At the detailed balance with unit sticking on RPBE//rev-vdW-DF2 level, SiH3F on the (321) surface of molybdenum (remark: the same calculation in rev-vdW-DF2 missed its lab check on binding energies; some starts fell apart, so it may be short-lived) shows a log10 of the desorption rate constant in s⁻¹ at 200 °C of -1.8, a log10 of the desorption rate constant in s⁻¹ at 300 °C of 1.4 and a log10 of the desorption rate constant in s⁻¹ at 400 °C of 3.6.